- neutral aqueous hydrolysis of GeCl₃–OGeH₃ (a cluster mimicking GeO₂) at the Ge–O bond, 3 further explicit waters, in pure water, associative path: LC-ωPBE-D3(BJ)/SMD//B3LYP-D4 (remark: this method missed its lab check; in ωB97M-V/SMD it lies below a neighboring minimum, so is no barrier from that side) ΔG(TS3, H transfer) vs. separated reactants at 25 °C 26.7 kJ/mol
- F⁻-mediated Si–Si scission of Si(GeH₃)(SiH₃)(OH)-SiH₃ (a cluster representing SiGe) in aqueous medium, 3 further explicit waters, etchant at 1 mol/L, associative path: ωB97M-V/SMD//B3LYP-D4 (remark: this method missed its lab check; in ωB97M-V/SMD it lies below a neighboring minimum, so is no barrier from that side) ΔG(TS3, H transfer) vs. separated reactants at 25 °C 50.9 kJ/mol
- aqueous cleavage of the Ga-O bond of Ga(OH)2(H2O)-OIn(OH)2(H2O) (a cluster model of an oxide of In, Ga, Zn or Sn, such as IGZO or ITO) by HF2⁻, 3 further explicit waters, etchant at 1 mol/L, a path on which the metal first binds the new group: LC-ωPBE-D3(BJ)/SMD//B3LYP-D4 (remark: this method missed its lab check; no saddle was found, so a constrained structure stands in for it; includes the metal's uptake of water; the metal may hold too few waters; forms with a further bridge, which can be much lower, were left out) ΔG‡ for Ga-O bond cleavage via TS3 measured from the separated reactants at 25 °C -26.2 kJ/mol
- HF-promoted aqueous-phase hydrolysis of the Si-O linkage in the Si(OSiH₃)F₂-OSiH₃ cluster representing SiO₂, 3 further explicit waters, etchant at 1 mol/L, associative path: LC-ωPBE-D3(BJ)/SMD//B3LYP-D4 (remark: this method missed its lab check; in ωB97M-V/SMD it lies below a neighboring minimum, so is no barrier from that side) ΔG(TS3, H transfer) vs. separated reactants at 25 °C 57.6 kJ/mol
- HF₂⁻-mediated Si–Ge bond scission in the SiGe model cluster Si(GeH₃)₂(OH)-GeH₃ in water, 3 further explicit waters, etchant at 1 mol/L, associative path: PBE0-D3(BJ)/SMD//B3LYP-D4 (remark: this method missed its lab check; in ωB97M-V/SMD it lies below a neighboring minimum, so is no barrier from that side) ΔG(TS3, H transfer) vs. separated reactants at 25 °C 64.2 kJ/mol
- aqueous cleavage of the Ti-N bond of Ti(OH)3-NHTi(OH)3 (a cluster model of the oxidised surface of a nitride of Ti) by oxalic acid, 3 further explicit waters, etchant at 1 mol/L, a path on which the metal first binds the new group: r²SCAN-D4/SMD//B3LYP-D4 (remark: this method missed its lab check; no saddle was found, so a constrained structure stands in for it; includes the metal's uptake of water; the metal may hold too few waters; forms with a further bridge, which can be much lower, were left out) ΔG‡ for Ti-N bond cleavage via TS3 measured from the separated reactants at 25 °C -35.2 kJ/mol
- Si-H bond cleavage in Si(GeH₃)₃-H (SiGe cluster model) by aqueous OH⁻, 3 further explicit waters, etchant at 1 mol/L, associative path: PBE0-D3(BJ)/SMD//B3LYP-D4 (remark: this method missed its lab check; in ωB97M-V/SMD it lies below a neighboring minimum, so is no barrier from that side) ΔG(TS3, H transfer) vs. separated reactants at 25 °C 57.6 kJ/mol
- aqueous cleavage of the Si-O bond of SiF-O at a corner of the cage Si4O6, whose other corners bear H (a cluster model of SiO2) by water, 3 further explicit waters, in pure water, associative path: ωB97M-V/C-PCM//B3LYP-D4 (remark: this method missed its lab check; in ωB97M-V/SMD it lies below a neighboring minimum, so is no barrier from that side) ΔG(TS3, Si–O cleavage + H transfer) vs. separated reactants at 25 °C 23.2 kJ/mol
- aqueous Si-N acid hydrolysis of SiF₃-NH₂ (SiN cluster model) with H₃O⁺, 3 further explicit waters, etchant at 1 mol/L, associative path: PBE0-D3(BJ)/SMD//B3LYP-D4 (remark: this method missed its lab check; a structure keeps a stray imaginary mode; probably too high, as the hydronium must stay beside the bond) ΔG(TS3, H transfer) vs. separated reactants at 25 °C -15.2 kJ/mol
- the aqueous cleavage of the Ga-As bond of GaCl2(H2O)-AsH2 (a cluster model of GaAs) by HF, 3 further explicit waters, etchant at 1 mol/L, a path on which the metal first binds the new group: r²SCAN-D4/SMD//B3LYP-D4 (remark: this method missed its lab check; in ωB97M-V/SMD it lies below a neighboring minimum, so is no barrier from that side; includes the metal's uptake of water; the metal may hold too few waters) ΔG‡ for Ga-As bond cleavage via TS3 measured from the separated reactants at 25 °C 5.6 kJ/mol
- the aqueous cleavage of the Si-O bond of Si(OH)3-OH by HF with HCl, 3 further explicit waters, etchant at 1 mol/L, its parts already together, associative path: ωB97M-V/SMD//B3LYP-D4 (remark: this method missed its lab check) ΔG‡ for Si-O bond cleavage via TS3 measured from the separated reactants at 25 °C 12.8 kJ/mol, relative free energy of the product complex (PC) at 25 °C, with the sum of the isolated reactants set to zero -14.6 kJ/mol
- the aqueous cleavage of the Si-N bond of SiF3-NHSiH3 (a cluster model of silicon nitride) by HF with H3O⁺, 3 further explicit waters, etchant at 1 mol/L, its parts already together, associative path: LC-ωPBE-D3(BJ)/SMD//B3LYP-D4 (remark: this method missed its lab check; no saddle was found, so a constrained structure stands in for it) ΔG‡ for Si-N bond cleavage via TS3 measured from the separated reactants at 25 °C 18.5 kJ/mol